- h-BN (space group P63/mmc), vacancy of N next to interstitial H, at the measured lattice, charge -1, spin 1/2, about Cs symmetry, nucleus: B with 3 N at 1.44 to 1.47 Å, 2.67 Å from the atom with the most spin, mean of 2 alike: HSE06 e²qQ/h for ¹¹B 3.58 MHz, ηQ 0.17, site spin magnetisation (Voronoi-cell integration) 0.015 electrons, l = 0 projected spin population in the atom's PAW sphere 0.001 electrons, l = 1 component of the spin population in the atom's PAW sphere 0.009 electrons
- zinc-blende SiGe (space group No. 216), silicon monovacancy paired with substitutional boron on the silicon site, an ordered alloy, charge -1, spin 1, about Cs symmetry, nucleus: B with 4 Ge at 2.08 to 2.19 Å, part of the defect, 5.89 Å from the atom with the most spin: r²SCAN on HSE06 geometries e²qQ/h for ¹¹B 0.54 MHz, site spin magnetisation (Voronoi-cell integration) 0.009 electrons
- 4H-SiC (space group P63mc), interstitial B, 4H polytype, charge 0, spin 1/2, about Cs symmetry, nucleus: B with 1 C at 1.39 Å and 2 Si at 1.87 to 1.90 Å, part of the defect, 1.39 Å from the atom with the most spin: HSE06 (remark: this charge is never the stable one) e²qQ/h for ¹¹B 5.46 MHz, ηQ 0.33, site spin magnetisation (Voronoi-cell integration) 0.070 electrons, l = 0 projected spin population in the atom's PAW sphere -0.002 electrons, l = 1 component of the spin population in the atom's PAW sphere 0.036 electrons